DFT results

DD-PBE0 on HSE06 geometries gives Si-site Ti in 4H-carborundum (P6_3mc) (4H polytype, charge -1, spin 1/2, on the quasi-cubic site of Si, about C1 symmetry, nucleus: Si with 4 C at 1.83 to 1.90 Å, 3.13 Å from the atom with the most spin) (remark: not fully relaxed; sensitive to the k-mesh; rough, as it's sensitive to the k-mesh; the isotropic part lacks core polarization) a ²⁹Si Fermi contact term of -35.5 MHz and an axial component b of the ²⁹Si hyperfine tensor (A∥ = a + 2b) of -1.29 MHz.